First-principles data

Task: estimate the TASK result for amorphous indium-gallium-zinc oxide with a cation ratio of In:Ga:Zn = 1:1:4 (remark: a learned potential made the glass; not checked against measurements).
Answer: mean m_e* 0.284 m_e

Q: What does B2GP-PLYP-D3(BJ)//ωB97X-D3(BJ) give for the gas-phase ion-pair formation e⁻ + tBuF → CH3CF(CH2)CH3⁺ (rearranged) + H⁻ + e⁻ (parent molecule: tert-butyl fluoride) (remark: not checked against measurements)?
A: The thermochemical reaction threshold ΔE(0 K) is 10.71 eV.